{"compound": "Al₃Sc₉O₂", "space_group": "P3̄m1", "method": "r2SCAN", "bulk elastic modulus [GPa]": 91}
{"compound": "IrSnS4", "space_group": "P2/m", "method": "rVV10", "bulk elastic modulus [GPa]": 58}
{"compound": "Mo₅Ti₄", "space_group": "I4/mmm", "method": "PET-MAD-S 1.6 (machine-learned potential)", "bulk elastic modulus [GPa]": 148}
{"compound": "SnGaRh₂Ta₈", "space_group": "P422", "method": "PBEsol", "bulk elastic modulus [GPa]": 211}
{"compound": "Ti5NbAl6", "space_group": "Immm", "method": "PET-OMat-S (machine-learned potential)", "bulk elastic modulus [GPa]": 117}
{"compound": "BaGa4Al3", "space_group": "P4/mmm", "method": "LDA", "bulk elastic modulus [GPa]": 62}
{"compound": "HgCdAgBSe₄", "space_group": "I4̄", "method": "PBEsol", "bulk elastic modulus [GPa]": 64}
{"compound": "Y5Pd4In", "space_group": "P4/mmm", "method": "MACE-MPA-0 (machine-learned potential)", "bulk elastic modulus [GPa]": 73}
{"compound": "ordered Hf₀.₅Zr₀.₅TaSn", "space_group": "Fmm2", "method": "PBEsol", "bulk elastic modulus [GPa]": 143}
{"compound": "TiTaMoAl", "space_group": "P4mm", "method": "PBEsol", "bulk elastic modulus [GPa]": 169}
{"compound": "AlRbSbH", "space_group": "R3m", "method": "PBEsol", "bulk elastic modulus [GPa]": 27}
{"compound": "Ti4CuSi4", "space_group": "C2/m", "method": "PBEsol", "bulk elastic modulus [GPa]": 157}